Computed values

At the r²SCAN+rVV10//rev-vdW-DF2 level, the reaction cyclo[SiSiSi]* → SiSiSi* on Ru(0001) (remark: not checked against measurements; an adsorbate's atoms are at most weakly bonded to each other) shows a reaction energy E_rxn, non-interacting separate adsorbates of 0.26 eV.

At the rev-vdW-DF2 level, the elementary step *Al(CH3)3Cl + *MoCl3 → *Al(CH3)2Cl + *Mo(CH3)Cl3 on the Mo(111) surface (remark: this method puts whole depositions too far uphill) shows a reaction energy E_rxn, non-interacting separate adsorbates of -0.91 eV.

At the rev-vdW-DF2//r²SCAN+rVV10 level, the reaction Ru(chd)(CO)3 → Ru(chd)(CO)2* + CO (Ru(chd)(CO)3 = tricarbonyl(1,3-cyclohexadiene)ruthenium) on amorphous Al2O3 with 7.2 OH per nm² (1.11 nm² cell) (remark: not checked against measurements; one patch of a glass that a learned potential made; other bonds change too; the slab has a lower form) shows a reaction energy before product desorption, relative to the separated reactants of 0.24 eV, an overall energy change of reaction from isolated reactants to isolated products of 0.47 eV and an energy of desorption of the volatile product of 0.23 eV.

According to optB88-vdW//rev-vdW-DF2, the reaction Si3H8* + I* → SiH3SiH2SiH2* + HI* on Sc/Si-terminated ScSi(010) (axes c < a < b) (remark: not checked against measurements; the program warned about an electronic state) has a reaction energy E_rxn, non-interacting separate adsorbates of 2.14 eV.

According to optB88-vdW//rev-vdW-DF2, scission of CH3CHCH2* into CH3CHCH* and H* on the (011) face of IrSi terminated by Si (axes b < a < c) (remark: not checked against measurements) has a reaction energy E_rxn, non-interacting separate adsorbates of 0.32 eV.

At the RPBE//rev-vdW-DF2 level, *CCCH2CH(O)O → *CCCH2CHO + *O over W(110) (remark: not checked against measurements) shows a reaction energy E_rxn, non-interacting separate adsorbates of -0.71 eV.

According to r²SCAN+rVV10//rev-vdW-DF2, the reaction NbH3Cp2* + H* → NbH3(Cp)* + CpH* on Si-terminated NbSi2(10-12) (remark: this method puts whole depositions too far uphill; the surface itself rearranges) has a reaction energy E_rxn, non-interacting separate adsorbates of -1.54 eV.

According to r²SCAN+rVV10, the reaction HfCl4 → HfCl3* + Cl* at a full inhibitor layer of ethanol (bound by EtOH → C2H5O* + ½ H2; 4.7 per nm²) on clean (111) surface of copper (slab cell with a surface area of 1.48 nm²) (remark: not checked against measurements; includes a rearrangement of the surface; the inhibitors move aside, over an unknown barrier) has a reaction energy before product desorption, relative to the separated reactants of -2.59 eV.

At the optB88-vdW//rev-vdW-DF2 level, surface decomposition of W(OH)Cl4* to WOCl4* + H* on the Si termination of tetragonal-phase WSi2(112) (remark: this method puts whole depositions too far uphill; the surface itself rearranges) shows a reaction energy E_rxn, non-interacting separate adsorbates of -0.59 eV.

At the r²SCAN+rVV10//rev-vdW-DF2 level, the reaction of adsorbed NH3 with adsorbed Br to form adsorbed NH2 and adsorbed HBr on the Si-terminated (10-12) facet of TaSi2 (remark: not checked against measurements) shows a reaction energy E_rxn, non-interacting separate adsorbates of 0.93 eV.

At the rev-vdW-DF2 level, NH3(ads) → NH2(ads) + H(ads) on Ir(111) at a F precoverage of 13.6 nm⁻² (lateral cell area: 1.03 nm²) (remark: not checked against measurements) shows a reaction energy E_rxn, non-interacting separate adsorbates of 1.36 eV.

According to optB88-vdW//r²SCAN+rVV10, the reaction O-H* + Hf(NO3)4 → O-Hf(NO3)3* + HNO3 on amorphous Ta2O5 with 4.7 OH per nm² (1.27 nm² cell) (remark: not checked against measurements; one patch of a glass that a learned potential made; the slab has a lower form) has a reaction energy before product desorption, relative to the separated reactants of -1.26 eV, an overall energy change of reaction from isolated reactants to isolated products of -1.02 eV and an energy of desorption of the volatile product of 0.25 eV.

At the ωB97M-V//r²SCAN+rVV10 level, the reaction O-H* + Ru(C6H6)(chd) → O-Ru(C6H6)(chd·H)* (Ru(C6H6)(chd) = (benzene)(1,3-cyclohexadiene)ruthenium) at a full inhibitor layer of bis(dimethylamino)dimethylsilane (bound by SiMe2(NMe2)2 + H* → SiC4H12N* + C2H7N; 2.1 per nm²), less one molecule per cell, on a-SiO2 (4.1 OH/nm²) (slab cell with a surface area of 1.45 nm²) (remark: not checked against measurements; one patch of a glass that a learned potential made; the reference layer relaxed to a lower form; the slab has a lower form) shows a reaction energy before product desorption, relative to the separated reactants of -0.50 eV.

According to HSE06-D3(BJ)//r²SCAN+rVV10, the reaction [C2H5O]* + HfCl4 → Cl* + [C2H5O]HfCl3 at a full inhibitor layer of ethanol (bound by EtOH + OH* → C2H5O* + H2O; 5.9 per nm²) on a-HfO2 (6.7 OH/nm²) (slab cell with a surface area of 1.19 nm²) (remark: not checked against measurements; in the adsorbed product the ligand only bridges to the surface; one patch of a glass that a learned potential made) has a reaction energy before product desorption, relative to the separated reactants of -1.32 eV.

According to r²SCAN+rVV10, the reaction BH2* → BH* + H* (decomposition of an adsorbed fragment; the group's H moves to a surface Si atom that is three or more bonds from its site, and its B atom bonds to a surface Si atom that is two bonds from its site) at the two atoms of one dimer (Si-BH2 and Si-H) on otherwise clean Si(001)-2×1, with one P atom in the nearest like top site that isn't bonded to the site (2.36 nm² cell) (remark: not checked against measurements; a bare dimer is flat rather than buckled in some state; the surface rearranged as it relaxed) has a reaction energy (negative = exothermic) of -0.58 eV and a reaction energy to the product at the most stable site found of -0.75 eV.

At the RPBE//rev-vdW-DF2 level, the reaction Mo(OH)* → Mo* + OH* on Si-terminated Mo5Si3(110) (remark: this method puts whole depositions too far uphill) shows a reaction energy E_rxn, non-interacting separate adsorbates of 0.85 eV.

According to HSE06-D3(BJ)//r²SCAN+rVV10, the reaction [C5H7O2]* + Ru(tmm)(CO)3 → [C5H7O2]Ru(tmm)(CO)2* + CO (Ru(tmm)(CO)3 = tricarbonyl(trimethylenemethane)ruthenium) at a full inhibitor layer of acetylacetone (enol) (bound by Hacac + NH2* → C5H7O2* + NH3; 3.4 per nm²), less one molecule per cell, on amorphous Si3N4 film surface with NH2 and NH site densities of 4.3 and 4.3 nm⁻², respectively (slab cell with a surface area of 1.16 nm²) (remark: not checked against measurements; its edge-sharing tetrahedra may be unusually reactive; one patch of a glass that a learned potential made; the slab has a lower form) has a reaction energy before product desorption, relative to the separated reactants of 0.57 eV and an overall energy change of reaction from isolated reactants to isolated products of 0.76 eV.

At the optB88-vdW//rev-vdW-DF2 level, Al(N(CH3)2)2(acac)* → Al(N(CH3)2)2* + acac* on the Al/Ni-terminated NiAl(110) surface (acac: acetylacetonate) (remark: this method puts whole depositions too far uphill) shows a reaction energy E_rxn, non-interacting separate adsorbates of 0.63 eV.

According to RPBE//rev-vdW-DF2, the reaction SiCl2SiCl3* → SiCl3* + SiCl2* on Si-terminated tetragonal MoSi2(112) precovered with 7.3 N per nm² (lateral cell area: 1.24 nm²) (remark: not checked against measurements; the surface itself rearranges; the layer rearranges into a lower form than its reference; the layer has a lower arrangement that the search missed; may include a further rebuilding of the surface) has a reaction energy E_rxn, non-interacting separate adsorbates of 0.05 eV.

At the HSE06-D3(BJ)//r²SCAN+rVV10 level, the reaction SiH2* → SiH* + H* (decomposition of an adsorbed fragment; the group's H moves to a surface Si atom that is bonded to its site) bridging neighbouring atoms of two dimers in one row (Si and Si) on otherwise clean Si(001)-2×1 with an in-plane strain of −1.5% (lateral cell area of 2.29 nm²) (remark: not checked against measurements; a state with two lone dangling bonds may have a lower, spin-polarized form; its electronic state is in doubt) shows a reaction energy (negative = exothermic) of 0.13 eV.

According to rev-vdW-DF2 on r²SCAN+rVV10 geometries, the reaction Si-C + HF → Si-F + H-C of one molecule with one Si-C bond in organosilicate glass (SiCOH) with 25% of its bridges as Si-CH2-Si (Si32C16O48H32 model) (site selected as typical, Si–C distance 1.85 Å, first shell of 2 O and 2 C for the attacked Si, 2 H and 2 Si for the leaving C, Si–C–neighbor angles 105°, 109°, 118°) (remark: the same calculation in r2SCAN+rVV10 missed its lab check on reaction energies; the glass is a bond-switching model) has a net reaction energy E_rxn (reference: molecule in vacuum and empty glass matrix, negative values favorable) of -0.63 eV.

According to optB88-vdW//rev-vdW-DF2, the loss of one Cl atom from adsorbed Ti(NH3)Cl3 to the N/Ti-terminated TiN(100) surface, leaving Ti(NH3)Cl2* and Cl* (remark: this method puts whole depositions too far uphill) has a reaction energy E_rxn, non-interacting separate adsorbates of 0.74 eV.

At the r²SCAN+rVV10 level, the reaction aniline → C6H6N* + H* (by C-H scission) on bare Co(0001) (0.84 nm² cell) (remark: not checked against measurements) shows a reaction energy before product desorption, relative to the separated reactants of -1.42 eV.

At the RPBE//rev-vdW-DF2 level, HCN_ads → CH_ads + N_ads on aluminum-terminated Al3Ta(110) (remark: not checked against measurements) shows a reaction energy E_rxn, non-interacting separate adsorbates of -0.39 eV.